First-principles data

At the DFT (r2SCAN) level, W solute at the Σ9(221)[1-10] STGB in fcc Cu (X_Cu substitutional at the GB, distance to GB plane 3.4 Å, one X atom per 0.77 nm²) (remark: this method missed its lab check) shows an E<sub>seg</sub> vs. substitutional solute in bulk Cu (E<sub>seg</sub> < 0: segregation favored) of -0.18 eV.